DFT results

crystal	case	functional	remark	out-of-plane electric field in the film (negative if it opposes the polarization) [MV/cm]
a shorted capacitor of tetragonal (P4mm) KNbO3 (001) between TiC(001) electrodes	16 cation planes thick, ending in NbO2 below and KO above, rock-salt TiC strained to fit the film, abrupt single-domain model, polarized away from the top interface	PBEsol on r2SCAN+rVV10 geometries	not checked against measurements; the electrode is strained by up to 8.1%; sensitive to the k-mesh; carriers spilled into the film in r2SCAN+rVV10, so barriers and fields reflect a pinned band edge, not the interface	-1.8
wurtzite AlN(0001) capacitor with short-circuited Rh(111) electrodes	8-cation-plane slab, fcc Rh epitaxially strained to the slab, atomically abrupt contacts, no domain walls	PBEsol on r2SCAN+rVV10 geometries	not checked against measurements	-0.3